HSE06 on r2SCAN geometries predicts that an O atom (bonded to 3 Ga; 3.63 Å from the defect) at interstitial H (charge -1; as a hydroxyl; nearest metals Ga at 2.6 Å, Zn at 2.7 Å, Ga at 3.1 Å, Ga at 3.2 Å and Ga at 3.3 Å) in amorphous ternary oxide containing gallium and zinc in a mole ratio of 5 to 1 (remark: such values missed their lab check; a learned potential made the glass; metals trap two of the electrons, and in HSE06 such forms are almost never as stable as charge +1; includes a lasting rearrangement of the glass) has a ¹⁷O quadrupole coupling constant (C_Q) of 6.44 MHz.
ωB97M-V/SMD//B3LYP-D4 gives the second intermediate in the aqueous cleavage of the Si-O bond of Si(OSiH3)3-OSiH3 (a cluster model of SiO2) by acid hydrolysis with H3O⁺ (3 further explicit waters, etchant at 1 mol/L, associative path; at this point: adduct) a Si(central)–O(leaving) Wiberg index of 0.35, a central Si atomic charge (IAO) of 1.89 e and an IAO charge on the leaving O of -0.83 e.
r2SCAN meta-GGA gives a Ga atom (neighbours O at 1.83, 1.85 and 1.89 Å; H at 2.00 Å; nearest metal Ga at 3.06 Å; 1.64 Å from the defect) at an O vacancy holding one H (charge 0; as H on metal; the missing O was bonded to 3 Ga; nearest metals Ga at 1.6 Å, Ga at 2.1 Å, Ga at 2.1 Å, Zn at 3.4 Å and Ga at 3.5 Å) in amorphous ternary oxide containing gallium and zinc in a mole ratio of 2 to 1 (remark: a learned potential made the glass; this form is never the stable one in HSE06) a s-projected atomic spin population (PAW sphere) of 0.055 electrons, a p spin population ρp inside the atom's PAW sphere of 0.060 electrons and a d spin density integrated over the atom's PAW sphere of 0.008 electrons.
optB88-vdW//rev-vdW-DF2 predicts that CHCC* dissociation into CHC* and C* on the Al/Sc-terminated Al3Sc(111) surface (remark: the same calculation in rev-vdW-DF2 missed its lab check; a much lower path may exist) has an activation energy (Ea) relative to the adsorbed reactant state of 1.23 eV.